DFT results

| Formula | Space group | System | Method | Result |
|---|---|---|---|---|
| Hf₃C₂N | C2/m | - | PBEsol | density of states N(E) averaged over approximately E_F ± 0.4 eV 0.170 states/eV per atom |
| SnCu₈ | I4/mmm | - | PBEsol | density of states N(E) averaged over approximately E_F ± 0.4 eV 0.313 states/eV per atom |
| Sc₃Sb₂Te | P6₃/mmc | - | AM05 | density of states N(E) averaged over approximately E_F ± 0.4 eV 0.413 states/eV per atom |
| orthorhombic PtSi | - | Cu atom occupying a Pt lattice site, 25% Cu substitution | BEEF-vdW | density of states N(E) averaged over approximately E_F ± 0.4 eV 0.300 states/eV per atom |
| L12 GaFe₃ | Pm3̄m | Pb atom occupying a Ga lattice site, 1/8 substitution | TM | density of states N(E) averaged over approximately E_F ± 0.4 eV 0.515 states/eV per atom; spin polarization near the Fermi level -39.78 %; net spin magnetization integrated over the cell 56.35 μB; maximum spin magnetic moment on a single atom 2.401 μB |
| L12 Pt₃Cr | Pm3̄m | Ge atom occupying a Pt lattice site, 16.7% Ge substitution | LDA | density of states N(E) averaged over approximately E_F ± 0.4 eV 0.850 states/eV per atom; spin polarization near the Fermi level 39.60 %; net spin magnetization integrated over the cell 6.282 μB; maximum spin magnetic moment on a single atom 2.775 μB |
| Pd3CuO6 | R3 | neutral Cu-on-Pd antisite (site 1 of 3), 40-atom cell | LDA | density of states N(E) averaged over approximately E_F ± 0.4 eV 0.545 states/eV per atom |
| Sr2CoO2Br2 | I4/mmm | - | rVV10 | density of states N(E) averaged over approximately E_F ± 0.4 eV 0.334 states/eV per atom; spin polarization near the Fermi level -74.36 %; maximum spin magnetic moment on a single atom 2.099 μB |